Computed values

According to r2SCAN+rVV10, tetragonal Na2O2 (No. 136) has a calculated minimum direct energy gap of 2.51 eV. According to GGA-PBEsol, BiSbS3 (P21/m) has a V/N of 24 Å³/atom. At the GGA-PBEsol level, NaCa2N (P63/mmc) shows a 300 K nanowire resistivity for a square cross section 8 nm on a side of 19.6 micro-ohm cm. At the Boltzmann equation in PET-MAD (on a structure that the potential relaxed and DFT didn't) level, tetragonal HgZrAs2O8 (No. 82) (temperature: 300) shows a MLIP-BTE mean free path Λ50 at 50% thermal conductivity accumulation at 300 K of 19.3 nm. At the r²SCAN level, LiYS2 (I41/amd) shows a V/N of 21 Å³/atom. According to HSE, CaPb2Br6 (P-62m) has a calculated minimum direct energy gap of 3.39 eV. At the r2SCAN+rVV10 level, rhombohedral KLiCo2O4 (No. 166) shows a magnetic moment per atom of 0.0 μ_B/atom. According to GGA-PBEsol, LiMgGe (F-43m) (wavelength: 300, thickness: 10) has a red–green coordinate a* of 33, a CIELAB b* of -25, a C* value in CIELAB colour space of 41, a solar absorptance of a flat surface of 43 %, a daylight transmittance at a film thickness of 10 nm of 81 % and a width of the hyperbolic energy window of 0.00 eV. At the r2SCAN+rVV10, for the best-conducting or the mean polarisation level, trigonal Li2SbTe9 (No. 164) (remark: above a zero of ε1 at 5.33 eV that is too damped to count) shows a lowest plasmon energy for the electric field along the most conductive direction or averaged over directions of 17.23 eV. According to r²SCAN, SrMg2Pt2 (I4/mmm) has a width of the hyperbolic energy window of 0.00 eV, a C* value in CIELAB colour space of 3, a L* of 76, a red–green coordinate a* of -2, a CIELAB b* of 0.00 and a smallest eigenvalue of the plasma frequency tensor of 4.18 eV. At the HSE level, cubic perovskite CsHgCl3 shows a calculated minimum direct energy gap of 2.02 eV. According to perturbation theory (r2SCAN), rhombohedral GeSb2I2 (No. 166) (temperature: 300, bands: hse06, carriers: holes, doping: 19) has an AMSET input high-frequency relative permittivity of 10.0. According to HSE, rhombohedral NaUO3F (No. 160) has a calculated electronic band gap of 3.5 eV. According to r2SCAN+rVV10, half-Heusler TiIrAs (F-43m) has a heat of formation of -0.9 eV per atom. According to r²SCAN, orthorhombic Li3AuS2 (No. 72) has an average electron effective mass of 0.43 m_e. According to r2SCAN+rVV10, trigonal HfSeS (No. 156) has a V/N of 24 Å³/atom. According to r2SCAN+rVV10, Re2Cu8Al5 (P-3m1) has a signed spin polarisation of the current (majority +, minority −) of 0.0 %, a r.m.s. velocity on the Fermi surface of 6.41 10⁵ m/s, a lowest Drude plasma frequency in any crystal direction of 4.11 eV, a ρλ product of 13.2 10⁻¹⁶ Ω m², a ρλ along the best axis of 11.7 10⁻¹⁶ Ω m² and a ρ × λ (worst-case axis) of 17.8 10⁻¹⁶ Ω m². At the r²SCAN level, orthorhombic Rb2Li2ZrTe4 (No. 72) shows a static dielectric constant κ of 9. According to r2SCAN+rVV10, tetragonal K2BeGeS4 (No. 121) has a V/N of 21 Å³/atom. At the r²SCAN level, hexagonal LiAl3 (No. 194) shows a phonon-limited resistivity at 300 K along the most conductive direction (r2SCAN) of 6.07 micro-ohm cm, a ratio of the largest to the smallest principal resistivity calculated with r2SCAN of 1.34, a ρph(77 K) from Ziman's formula with r2SCAN of 0.71 micro-ohm cm, a phonon-limited (1/ρ)(dρ/dT) at T = 300 K from r2SCAN of 0.396 % per K, a τ_Drude (300 K, r2SCAN) of 10.5 fs and a ħω_p (r²SCAN) of 8.00 eV. At the r²SCAN level, rock salt ThGe shows a ρ(300 K) of 37 micro-ohm cm. According to PBEsol, fully quasi-harmonic, tetragonal NaPbBi2 (No. 123) has an average linear CTE at 300 K from full quasi-harmonic PBEsol calculations of 35.4 10⁻⁶/K. At the r²SCAN level, AuGaAl (F-43m) shows a magnetic moment per atom of 0.0 μ_B/atom. At the r2SCAN+rVV10 level, SrSn2Cl6 (P3) shows a ρ of 3.91 g cm⁻³, an energy relative to competing phases of 26 meV/atom and an energy of cohesion of 3.62 eV per atom. At the r²SCAN level, orthorhombic AgZnAl (No. 40) shows a V/N of 16 Å³/atom. According to r2SCAN+rVV10, monoclinic Na3In5Si8O24 (No. 5) has a heat of formation of -2.6 eV per atom. At the r2SCAN, of the electrons alone, at long wavelengths level, rhombohedral MgGeTe2 (No. 166) shows a refractive index anisotropy (Δn) of 0.396 and a RI of 4.040. According to PBEsol with the coupling to phonons, orthorhombic Ra5Ba (No. 65) has an electronic specific heat coefficient γ of 18.50 mJ/(mol K²). At the HSE level, orthorhombic IrSCl (No. 59) shows a calculated minimum direct energy gap of 1.23 eV. According to r²SCAN, orthorhombic MgGeO3 (No. 73) (remark: or more) has a largest principal effective mass of holes of 50 m_e. At the r²SCAN level, tetragonal ScNb2Zn2 (No. 139) shows a ρ of 6.79 g cm⁻³, an energy relative to competing phases of 143 meV/atom, an energy of cohesion of 4.07 eV per atom and a density of states at the Fermi energy of 0.95 per eV per atom. According to r²SCAN, rhombohedral SrSn2As2 (No. 166) (temperature: 600, doping: 20) has a Nv*K* for electrons (n = 10²⁰ cm⁻³, T = 600 K) of 9.6, a ratio of the maximum n-type power factor along the best axis to the worst-axis power factor at the same carrier concentration and 600 K of 3.5, a Fermi surface complexity factor at 600 K for a hole concentration of 10²⁰ cm⁻³ of 2.0, a peak σS² along the most favourable axis relative to σS² along the least favourable axis at equal p-type doping (600 K) of 2.0 and a two-signed thermopower at 600 K of 0 uV/K.